{"formula": "tetragonal Al2CuIr", "sg": "P4/mmm", "case": "ε_biax = -3% in the (100) plane, all other strains zero", "xc": "DFT-PBEsol", "D(E) averaged from about 0.2 eV below to about 0.2 eV above E_F [states/eV per atom]": 0.276}
{"formula": "MnS2", "sg": "Pnnm", "case": "-1.5% uniaxial strain along [100]", "xc": "AM05", "D(E) averaged from about 0.2 eV below to about 0.2 eV above E_F [states/eV per atom]": 0.292, "largest atomic spin magnetic moment [Bohr magnetons]": 1.092, "strain energy [meV atom⁻¹]": 2.564, "σ_uniaxial (tensile > 0) [GPa]": -3.911, "experiment": "unstrained MnS2 (pyrite, Pa-3): ordered moment 5 μB (for Mn)"}
{"formula": "WGeSi", "sg": "Cmcm", "case": "+0.8% uniaxial strain along [100]", "xc": "DFT (LDA)", "remark": "doubtful", "D(E) averaged from about 0.2 eV below to about 0.2 eV above E_F [states/eV per atom]": 0.151}
{"formula": "O4TiV", "case": "two-dimensional structure, in-plane uniaxial ε = -1.5%, ⊥ shortest lattice translation", "xc": "DFT-PBEsol", "D(E) averaged from about 0.2 eV below to about 0.2 eV above E_F [states/eV per atom]": 0.609, "spin polarisation in the vicinity of the Fermi level [%]": 99.80, "largest atomic spin magnetic moment [Bohr magnetons]": 0.919, "strain energy [meV atom⁻¹]": 2.883, "uniaxial stress (tension positive) [N/m]": -2.199}
{"formula": "cubic Si", "sg": "Pm-3m", "case": "external pressure of 5 GPa", "xc": "GFN1-xTB (tight binding)", "D(E) averaged from about 0.2 eV below to about 0.2 eV above E_F [states/eV per atom]": 0.605, "Fermi-surface average of v_F [10⁵ m/s]": 8.255}
{"formula": "orthorhombic Hf3N2Zr", "sg": "Amm2", "xc": "DFT (LDA)", "D(E) averaged from about 0.2 eV below to about 0.2 eV above E_F [states/eV per atom]": 0.446}
{"formula": "Li2CuBi", "sg": "Fm-3m", "case": "at 8 GPa", "xc": "revPBE", "D(E) averaged from about 0.2 eV below to about 0.2 eV above E_F [states/eV per atom]": 0.301, "Fermi-surface average of v_F [10⁵ m/s]": 7.916}
{"formula": "rhombohedral Hf2N5Ti2Zr", "sg": "R3m", "case": "ε_biax = +1.5% in the (0001) plane, all other strains zero", "xc": "DFT (LDA)", "D(E) averaged from about 0.2 eV below to about 0.2 eV above E_F [states/eV per atom]": 0.349, "strain energy [meV atom⁻¹]": 9.681, "half-trace of the in-plane stress tensor (compression negative) [GPa]": 9.609}
{"formula": "monoclinic Nb2ReTi", "sg": "P2/m", "case": "+1.2% isotropic strain within the (001) plane", "xc": "DFT-PBE", "D(E) averaged from about 0.2 eV below to about 0.2 eV above E_F [states/eV per atom]": 1.007, "strain energy [meV atom⁻¹]": 4.034, "half-trace of the in-plane stress tensor (compression negative) [GPa]": 3.344}
{"formula": "CrSb2", "sg": "Pnnm", "xc": "DFT (LDA)", "D(E) averaged from about 0.2 eV below to about 0.2 eV above E_F [states/eV per atom]": 0.590, "spin polarisation in the vicinity of the Fermi level [%]": -94.27, "largest atomic spin magnetic moment [Bohr magnetons]": 1.913, "experiment": "ordered moment 1.94 μB (marcasite/loellingite type, for Cr, 4 K, neutron diffraction)"}
{"formula": "monoclinic B8CrMn", "sg": "C2/m", "xc": "DFT (LDA)", "D(E) averaged from about 0.2 eV below to about 0.2 eV above E_F [states/eV per atom]": 0.223, "spin polarisation in the vicinity of the Fermi level [%]": 29.22, "largest atomic spin magnetic moment [Bohr magnetons]": 0.401}
{"formula": "HgGeF6", "sg": "P4/mmm", "xc": "PBE+D3", "D(E) averaged from about 0.2 eV below to about 0.2 eV above E_F [states/eV per atom]": 0.106}
{"formula": "AuBiPF", "sg": "P3m1", "xc": "revPBE+D3(BJ)", "D(E) averaged from about 0.2 eV below to about 0.2 eV above E_F [states/eV per atom]": 0.511, "Fermi-surface average of v_F [10⁵ m/s]": 5.279}
{"formula": "orthorhombic Co2InScZr", "sg": "Cmmm", "case": "external pressure of 7.5 GPa", "xc": "DFT-PBE", "D(E) averaged from about 0.2 eV below to about 0.2 eV above E_F [states/eV per atom]": 1.004}
{"formula": "trigonal C3GeSn4", "sg": "P3m1", "xc": "rVV10", "D(E) averaged from about 0.2 eV below to about 0.2 eV above E_F [states/eV per atom]": 0.244}
{"formula": "orthorhombic C2NbTa", "sg": "Pmm2", "case": "at the lattice parameters of TaNbN2", "xc": "DFT-r2SCAN", "D(E) averaged from about 0.2 eV below to about 0.2 eV above E_F [states/eV per atom]": 0.703}
{"formula": "tetragonal CoNi2Si6", "sg": "I4/mmm", "case": "+2% strain applied along the [100] axis", "xc": "revPBE", "D(E) averaged from about 0.2 eV below to about 0.2 eV above E_F [states/eV per atom]": 0.178, "strain energy [meV atom⁻¹]": 2.817}
{"formula": "tetragonal IrMn6N2Ni", "sg": "P4/mmm", "xc": "DFT-PBE", "D(E) averaged from about 0.2 eV below to about 0.2 eV above E_F [states/eV per atom]": 1.301}
{"formula": "monoclinic AlMo2Re2Zn", "sg": "Cm", "case": "+3.6% isotropic strain within the (100) plane", "xc": "revPBE", "D(E) averaged from about 0.2 eV below to about 0.2 eV above E_F [states/eV per atom]": 0.624}
{"formula": "Mg2CdSbCl3", "sg": "P4/mmm", "xc": "DFT-PBE", "remark": "doubtful", "D(E) averaged from about 0.2 eV below to about 0.2 eV above E_F [states/eV per atom]": 0.016}
{"formula": "ZrSi3C2Ge2", "sg": "P3m1", "case": "at 15 GPa", "xc": "DFT-PBE", "D(E) averaged from about 0.2 eV below to about 0.2 eV above E_F [states/eV per atom]": 0.290}
{"formula": "tetragonal CuO", "sg": "P42/mmc", "case": "+1.5% strain applied along the [001] axis", "xc": "MS2", "D(E) averaged from about 0.2 eV below to about 0.2 eV above E_F [states/eV per atom]": 0.555, "Fermi-surface average of v_F [10⁵ m/s]": 2.985}
{"formula": "Zr3As", "sg": "P63/mmc", "xc": "DFT (LDA)", "D(E) averaged from about 0.2 eV below to about 0.2 eV above E_F [states/eV per atom]": 1.095}
{"formula": "ReSnS2Se2", "sg": "P3m1", "xc": "rev-vdW-DF2", "D(E) averaged from about 0.2 eV below to about 0.2 eV above E_F [states/eV per atom]": 0.413, "spin polarisation in the vicinity of the Fermi level [%]": 50.04, "largest atomic spin magnetic moment [Bohr magnetons]": 0.833}
{"formula": "tetragonal CdPbS2", "sg": "P4/mmm", "case": "at the lattice parameters of PbCdSe2", "xc": "DFT-PBEsol", "D(E) averaged from about 0.2 eV below to about 0.2 eV above E_F [states/eV per atom]": 0.139}
{"formula": "NaCl-type InTe", "case": "+0.5% isotropic strain within the (001) plane", "xc": "DFT-r2SCAN", "D(E) averaged from about 0.2 eV below to about 0.2 eV above E_F [states/eV per atom]": 0.472, "strain energy [meV atom⁻¹]": 0.340, "half-trace of the in-plane stress tensor (compression negative) [GPa]": 0.309}
{"formula": "cubic Laves phase Al2Ca", "case": "+3% isotropic strain within the (001) plane", "xc": "DFT-PBEsol", "D(E) averaged from about 0.2 eV below to about 0.2 eV above E_F [states/eV per atom]": 0.465, "strain energy [meV atom⁻¹]": 14.94, "half-trace of the in-plane stress tensor (compression negative) [GPa]": 3.572}
{"formula": "HfZr2CN2", "sg": "P3m1", "xc": "DFT-PBEsol", "D(E) averaged from about 0.2 eV below to about 0.2 eV above E_F [states/eV per atom]": 0.284}
{"formula": "orthorhombic HfTi", "sg": "Pmm2", "case": "uniaxially strained by +2% along [100], zero transverse strain", "xc": "DFT-PBEsol", "D(E) averaged from about 0.2 eV below to about 0.2 eV above E_F [states/eV per atom]": 0.943, "strain energy [meV atom⁻¹]": 4.981, "σ_uniaxial (tensile > 0) [GPa]": 4.525}
{"formula": "CaZrIn3Sn3", "sg": "P4mm", "xc": "DFT-PBEsol", "D(E) averaged from about 0.2 eV below to about 0.2 eV above E_F [states/eV per atom]": 0.501}
{"formula": "monoclinic PtSi4Ti3", "sg": "Pm", "case": "-0.8% isotropic strain within the (001) plane", "xc": "DFT (LDA)", "D(E) averaged from about 0.2 eV below to about 0.2 eV above E_F [states/eV per atom]": 0.625}
{"formula": "TiS", "sg": "P63/mmc", "case": "+1% uniaxial strain along [0001]", "xc": "MS2", "D(E) averaged from about 0.2 eV below to about 0.2 eV above E_F [states/eV per atom]": 0.521, "Fermi-surface average of v_F [10⁵ m/s]": 2.737}